First-principles data

Q: What does DFT (PBEsol) give for La<sub>4</sub>RuIr (100) (No. 65) (18.8-Å-thick slab)?
A: The D(E) averaged from about 0.2 eV below to about 0.2 eV above E<sub>F</sub> is 0.707 states/eV per atom.

Task: estimate the DFT (PBEsol) result for Au<sub>4</sub>InBiSb<sub>2</sub> (No. 139).
Answer: D(E) averaged from about 0.4 eV below to about 0.4 eV above E<sub>F</sub> 0.449 states/eV per atom

Task: estimate the HSE03 result for the (11-20) surface of GaAlAsSb (R3m) (10.4 Å film) (remark: doubtful: it includes the strain energy of another functional's geometry).
Answer: surface formation energy 0.57 J/m^2

Q: What does r2SCAN+D3(BJ) give for zirconium diselenide (No. 166)?
A: The elastic stiffness c44 is 3.99 GPa and the Voigt-Reuss-Hill Poisson ratio ν<sub>VRH</sub> is 0.282.

Task: estimate the hybrid DFT (HSE06) result for IrPt<sub>2</sub> (No. 164).
Answer: calculated energy band gap 0.00 eV

Q: What does hybrid DFT (HSE06) give for neutral antisite tellurium on the cadmium sublattice (Te<sub>Cd</sub>) (next to 1 Se and 3 Te) in MgCd<sub>3</sub>SeTe<sub>3</sub> (No. 156) (32 atoms/cell)?
A: The calculated largest gap near E<sub>F</sub> is 0.752 eV and the calculated HOMO-LUMO gap is 0.752 eV.

Task: estimate the hybrid DFT (HSE06) result for SiSn (001) (No. 95) (5.9-Å-thick slab passivated with hydrogen).
Answer: calculated energy band gap 2.48 eV

Q: What does PET-OMat-S (machine-learned potential) give for Ca2Li8As3P (Pm)?
A: The formation energy is -0.86 eV/atom.

Task: estimate the DFT (PBEsol) result for RbLiHgF<sub>6</sub> (No. 149).
Answer: frequency of the lowest Γ-point optical mode (negative values denote imaginary frequencies) -105.2 cm^-1

Q: What does DFT (r2SCAN) give for Ir substituting for Pb (site 1 of 2) in Pb3O4 (Pbam) (1 in 12)?
A: The substitution energy E<sub>sub</sub> is 0.55 eV.

Task: estimate the DFT (LDA) result for zirconium on the selenium site (Zr<sub>Se</sub>) in strontium selenite (No. 62) (1 of 8 replaced) (remark: doubtful: it includes the strain energy of another functional's geometry).
Answer: substitution energy E<sub>sub</sub> -5.27 eV

Task: estimate the hybrid DFT (HSE06) result for a neutral antimony vacancy (V<sub>Sb</sub>) (site 4 of 4) in In<sub>5</sub>Ga<sub>3</sub>As<sub>4</sub>Sb<sub>4</sub> (No. 1) (32 atoms/cell).
Answer: calculated HOMO-LUMO gap 0.000 eV